First-principles data

With r2SCAN+rVV10, we obtain for the reaction O-AlMe(OiPr)* + H2O → O-Al(OH)(OiPr)* + CH4 (co-reactant's ligand exchange; following O-H* + AlMe2(OiPr) → O-AlMe(OiPr)* + CH4; the grafted Al is bonded to one O and one OH of the surface) on α-cristobalite SiO2(101) surface with a single-silanol density of 4.9 nm⁻² (1.63 nm² cell) a d(H–C) at the TS (bond formed) of 1.51 angstrom, a d(Al–O) at the TS (bond formed) of 1.89 angstrom, a TS bond length of the O–H bond that is cleaved of 1.14 angstrom, a TS bond length of the Al–C bond that is cleaved of 2.13 angstrom and a lower bound on the imaginary frequency of the transition state of 1018 1/cm. Calculations on the reaction N-H* + HfCp2Me2 → N-Hf(C5H5)2Me* + CH4 (HfCp2Me2 = bis(cyclopentadienyl)dimethylhafnium) on a-Si3N4 with 4.3 NH2/nm² and 4.3 NH/nm² (1.16 nm² cell) with r2SCAN+rVV10 (remark: one patch of a glass that a learned potential made; the slab has a lower form) yield a d_TS(H–C) of the bond formed in the reaction of 1.43 angstrom, a d_TS(Hf–N) of the bond formed in the reaction of 2.30 angstrom, a d_TS(N–H) of the bond cleaved in the reaction of 1.29 angstrom, a d_TS(Hf–C) of the bond cleaved in the reaction of 2.62 angstrom, a lower bound on the imaginary frequency of the transition state of 1232 1/cm and a ΔZPE‡ relative to the separated reactants of 0.01 eV. Calculations on the reaction O-H* + Ru(EtCp)2 → O-Ru(EtCp)* + EtCpH (Ru(EtCp)2 = bis(ethylcyclopentadienyl)ruthenium) on OH-terminated amorphous HfO2 (6.7 OH nm⁻²) (1.19 nm² cell) with r2SCAN+rVV10 (remark: one patch of a glass that a learned potential made) yield a d_TS(H–C) of the bond formed in the reaction of 1.14 angstrom, a d_TS(Ru–O) of the bond formed in the reaction of 2.99 angstrom, a d_TS(O–H) of the bond cleaved in the reaction of 1.80 angstrom, a Ru-C interatomic distance at the TS geometry (min. of 5 bonds broken in the reaction) of 2.16 angstrom, a longest ruthenium–carbon distance in the transition state among the 5 such bonds broken in the reaction of 2.43 angstrom and a lower bound on the imaginary frequency of the transition state of 250 1/cm.